Simulation summary

* Mo segregated at the Σ9 (221)[1-10] symmetric tilt grain boundary in fcc Rh, one solute atom per 0.87 nm²: RPBE (remark: the same calculation in r2SCAN missed its lab check) segregation energy from a substitutional site in bulk Rh (negative if bound) (most stable site) -0.15 eV